Computed values

* the reaction H2* → 2 H* on Mo(110) precovered with 7.1 F per nm², 1.12 nm² cell: r2SCAN+rVV10//rev-vdW-DF2 (remark: the same calculation in rev-vdW-DF2 missed its lab check on clean surfaces' barriers; the saddle has no imaginary mode on a rigid slab; the saddle is mainly another motion than the bond's breaking) ETS − E(separately adsorbed products) 0.94 eV, transition-state energy relative to the gas-phase reactant -0.19 eV, TS energy shift, covered minus clean surface, gas-referenced 0.26 eV